| Compound | Case | Theory | Remark | Result |
|---|---|---|---|---|
| amorphous InGaZnO_x (In/Ga/Zn molar ratio 1/1/2) | In atom (neighbours O at 2.08, 2.12, 2.17 and 2.42 Å; H at 1.73 Å; nearest metal Zn at 3.05 Å; 1.73 Å from the defect) at an O vacancy holding two H (charge 0; as two H on metals; the missing O was bonded to 3 In and 1 Zn; nearest metals In at 2.1 Å, Zn at 2.3 Å, In at 2.5 Å, In at 2.6 Å and Zn at 3.4 Å) | HSE06 on r2SCAN geometries | such values missed their lab check, which had only other elements; a learned potential made the glass; includes a lasting rearrangement of the glass | quadrupole coupling C_Q of ¹¹⁵In -469 MHz; field-gradient asymmetry η 0.65 |
| non-crystalline InGaZnO4 | In atom (bonded to 6 O; 2.42 Å from the defect) at interstitial H (charge -1; as a hydroxyl; nearest metals Zn at 2.3 Å, In at 2.4 Å, Zn at 2.4 Å, Zn at 2.5 Å and Zn at 2.8 Å) | LAK on r2SCAN geometries | such values missed their lab check, which had only other elements; a learned potential made the glass; it may ionize in a larger cell; metals trap two of the electrons, and in HSE06 such forms are almost never as stable as charge +1; includes a lasting rearrangement of the glass | quadrupole coupling C_Q of ¹¹⁵In -137 MHz |